{"formula": "Cu1 O4 S1", "sg": "P21/m", "case": "atomically thin sheet, 1 layer", "xc": "HSE06+D3(BJ)", "remark": "not the ground state", "VBM depth below vacuum [eV]": 9.08}
{"formula": "bismuth niobium oxide BiNbO4", "sg": "C2/c", "case": "(0 1 0) surface plane, 5.6 Å film", "xc": "DFT (LDA)", "VBM depth below vacuum [eV]": 7.86}
{"formula": "magnesium zinc oxide MgZnO2", "sg": "P4/nmm", "case": "(1 0 0) surface plane, 4.5 Å film", "xc": "HISS", "VBM depth below vacuum [eV]": 5.50}
{"formula": "iron mercury oxide FeHgO", "sg": "C2/m", "case": "(1 0 0) surface plane, 4.3 Å film", "xc": "LDA+U", "remark": "doubtful", "VBM depth below vacuum [eV]": 5.23}
{"formula": "ruthenium indium oxide RuInO4", "sg": "P2/c", "case": "(0 0 1) surface plane, 7.8 Å film", "xc": "DFT (r2SCAN)", "remark": "not the ground state", "VBM depth below vacuum [eV]": 5.84}
{"formula": "calcium copper arsenide CaCuAs", "sg": "I41md", "case": "(1 1 0) surface plane, 7.2 Å film", "xc": "DFT (r2SCAN)", "VBM depth below vacuum [eV]": 4.07}
{"formula": "Hf1 S2 Se2 Ti1", "sg": "Pm", "case": "atomically thin sheet, 3 layers", "xc": "r2SCAN+D3(BJ)", "VBM depth below vacuum [eV]": 5.79}
{"formula": "Cd1 Hg2 Se2 Te1", "sg": "Cmc21", "case": "(1 0 0) surface plane, 13.2 Å film", "xc": "DFT (r2SCAN)", "VBM depth below vacuum [eV]": 5.55}